Compound, Space group, Case, Theory, Remark, Result
Ag2MgSe4Te, Imma, under biaxial strain of +1% in the (010) plane, LDA, "doubtful: the k-mesh, or the interpolation on it, may be too coarse", electronic density of states near the Fermi level (within about 0.4 eV) 0.338 states/eV per atom
Co2Fe6Mn3Ni4, P-1, -, r²SCAN, -, electronic density of states near the Fermi level (within about 0.4 eV) 0.790 states/eV per atom; spin polarisation in the vicinity of the Fermi level -55.49 %; highest spin magnetic moment among all atomic sites 3.401 μ_B
In2PSb, P-4m2, -, HSEsol, -, electronic density of states near the Fermi level (within about 0.2 eV) 0.341 states/eV per atom; avg. Fermi velocity v_F 11.14 10⁵ m/s
CsO6Rb, Cmmm, -, rSCAN, -, electronic density of states near the Fermi level (within about 0.2 eV) 1.534 states/eV per atom
Al3Bi3In3P2Sb, Pmm2, -, OFR2, -, enthalpy of formation -0.12 eV atom⁻¹
Pt4Ni5, I4/m, -, PBEsol, -, D_calc 15.45 g/cm^3; average nearest-neighbour interatomic distance 2.498 Å; a 9.295 Å; c-axis length 2.671 Å; Pt-site bond length averaged over the 13 nearest neighbours 2.728 Å
AgTiZn2, Fm-3m, -, vdW-DF-cx, -, bulk modulus 119 GPa
GeO2SiSr6, P4/mmm, -, HSE06, doubtful: the gap is so narrow that the bands may be inverted, m_h* (harmonic average over directions) 0.063 mₑ
CrCuGa2Ir2Zr2, P-4m2, -, v2-sregTM, -, calculated band gap E_g 0.00 eV
copper(I) dicyanamide, Pnma, pressure: 12 GPa, PBEsol, -, CBM effective mass 0.69 mₑ
C6H5N3OS, P21, pressure: 2 GPa, ωB97X, -, calculated band gap E_g 8.19 eV
Al3As4In3P2, Cm, pressure: 1 GPa, evGW@r2SCAN, -, calculated band gap E_g 1.93 eV
I6K2Ta, Fm-3m, -, LDA, -, calculated band gap E_g 0.00 eV
C3Hf3N2V2, I4/mmm, -, r2SCAN+SOC, doubtful: it includes the strain energy of another functional's geometry, enthalpy of formation -1.17 eV atom⁻¹
Y2Cr2B3, C2/m, -, vdW-DF3-opt1, -, electronic density of states near the Fermi level (within about 0.2 eV) 0.658 states/eV per atom
Ge4SSn2Te5, P3m1, -, TASK, -, CBM effective mass 0.12 mₑ
CrPd12Sn3, P4/mmm, -, r²SCAN, doubtful: it includes the strain energy of another functional's geometry, enthalpy of formation -0.39 eV atom⁻¹
LiNaPb2S3, Cm, -, rVV10, -, calculated band gap E_g 0.78 eV
Ba6Mo2N6O, R-3, -, PET-OMat-S (machine-learned potential), -, C44 25.19 GPa; VRH Poisson's ratio 0.292; polycrystalline longitudinal sound velocity 4.059 km s⁻¹; aggregate shear-wave velocity V_S 2.198 km s⁻¹; elastic-constant Debye temperature T_D 256.8 K
Bi2Hg, P-3m1, -, r²SCAN, doubtful: it relaxed to a cell whose proportions differ from the given one's by over 8%, calculated band gap E_g 0.00 eV
HfK2Li2Se4, C2/m, -, r²SCAN, doubtful, m_h* (harmonic average over directions) 0.598 mₑ
Pb5Se7Sn2, Immm, "Immm chemical order, 29% hetero-pairs", BLYP, doubtful: it includes the strain energy of another functional's geometry, total energy minus that of the Immm configuration in which 43% of pairs are unlike -0.132 meV/atom
Mg3S2Te, P63mc, -, SevenNet-0 (machine-learned potential), -, enthalpy of formation -1.19 eV atom⁻¹
Al5Sr2Zn3, P-4m2, under biaxial strain of -1.5% in the (110) plane, r2SCAN-L, doubtful, electronic density of states near the Fermi level (within about 0.2 eV) 0.339 states/eV per atom
Au3Ta, Pmmn, in the ZrAu3 lattice, PBEsol, -, elastic-constant Debye temperature T_D 221.4 K
AgCl4Li3, R3m, -, PET-MAD-S 1.6+D3(BJ) (machine-learned potential), without LO-TO splitting, top zone-centre optical mode 438 cm^-1
Ag2GaGeO6Y, C2, -, r²SCAN, -, average volume per atom 14.1 A^3/atom
BiTaTi2Zr4, Amm2, -, r²SCAN, -, enthalpy of formation -0.01 eV atom⁻¹
Mn3SeTe3Zn, P3m1, in the Cd3ZnSeTe3 lattice, r²SCAN, -, magnetization M 1.88 μB per atom
Ba2MnN3, P-1, -, PBEsol, -, magnetization M 0.00 μB per atom
Hg3Se5Sn3Te, P3m1, -, MACE-MPA-0 (machine-learned potential), -, enthalpy of formation -0.25 eV atom⁻¹
Cs2Cu2Te4Zr, C222, "(001)-plane biaxial strain: -2.25%, cell clamped out of plane", r²SCAN, -, calculated band gap E_g 1.44 eV